Computed values

Formula, Space group, Theory, Result
RbLiHgS2, I-4m2, r2SCAN+rVV10, effective hole mass parallel to the ab plane 2.1 mₑ; hole effective mass along c 0.37 mₑ
Pm6UO12, R-3, r²SCAN, effective hole mass parallel to the ab plane 2.9 mₑ; hole effective mass along c 19 mₑ
PaICl, No. 12, r2SCAN+rVV10, hole effective mass along c 1.3 mₑ; hole effective mass along b 1.6 mₑ; hole effective mass along a* 15 mₑ
K3PdIn3O8, No. 166, r²SCAN, effective hole mass parallel to the ab plane 1.4 mₑ; hole effective mass along c 7.4 mₑ
Rb2PbPu3O12, R-3m, r²SCAN, effective hole mass parallel to the ab plane 9.7 mₑ
silver perrhenate (AgReO4), No. 31, r²SCAN, hole mass along the a-axis 2.5 mₑ; hole effective mass along b 2.7 mₑ; hole effective mass along c 5.2 mₑ
K2FeS2F, P-3m1, r²SCAN, effective hole mass parallel to the ab plane 1.9 mₑ
VSbO2Br, P21/m, r2SCAN+U, hole effective mass along b 5.7 mₑ
NaGaGeO4, No. 82, r²SCAN, effective hole mass parallel to the ab plane 3.7 mₑ; hole effective mass along c 3.3 mₑ
CsSO3Cl, P21/c, r²SCAN, hole mass 5° off the a-axis 35 mₑ; hole effective mass along b 40 mₑ
Li2TiOS2, P21/c, r²SCAN, hole effective mass at 4° from the c* axis 1.4 mₑ; hole mass 4° off the a-axis 2.9 mₑ; hole effective mass along b 3.0 mₑ
Tl4CeSe4, No. 12, r2SCAN+rVV10, hole effective mass along b 0.60 mₑ; hole mass 2° off the a-axis 1.1 mₑ; hole effective mass at 2° from the c* axis 9.4 mₑ
CaY2PdO6, No. 14, r²SCAN, valence-band hole effective mass at an angle of 7° to the reciprocal axis a* 1.6 mₑ; hole effective mass along b 2.2 mₑ; hole eff. mass (7° from c) 2.5 mₑ
CuSb2Xe4F20, No. 82, r2SCAN+rVV10, hole effective mass along c 17 mₑ
Zn2VIO7, No. 7, r²SCAN, hole effective mass at 15° from [101] 2.3 mₑ; hole effective mass at 13° from [10−1] 3.8 mₑ; hole effective mass along b 6.2 mₑ
CsLiCeSe3, No. 11, r2SCAN+rVV10, hole eff. mass (7° from c) 3.5 mₑ; hole effective mass along b 3.8 mₑ; valence-band hole effective mass at an angle of 7° to the reciprocal axis a* 25 mₑ